DFT results

[HSE06 on r2SCAN geometries] ZnS [P63mc], I3 (T2) stacking fault on (0001), repeated every 50 Å: calculated band gap of the unfaulted crystal = 3.443 eV
[HSE06 on r2SCAN geometries] SiC [F-43m], ISF lying in the (111) plane, under 2% tensile biaxial strain in the plane, repeated every 50 Å (remark: not checked against measurements): calculated band gap of the unfaulted crystal = 2.111 eV
[TASK on r2SCAN geometries] InP (indium phosphide) [F-43m], ISF lying in the (111) plane, under 3% compressive strain along the plane's normal, counting the work against that constant stress, repeated every 46 Å (remark: not checked against measurements): calculated band gap of the unfaulted crystal = 1.834 eV
[r²SCAN] Si [Fd-3m], coherent twin interface on the (111) plane, repeated every 34 Å (remark: not checked against measurements): calculated band gap of the unfaulted crystal = 0.774 eV
[HSE06 on r2SCAN geometries] InAs [P63mc], I1 stacking fault on (0001), repeated every 53 Å: calculated band gap of the unfaulted crystal = 0.395 eV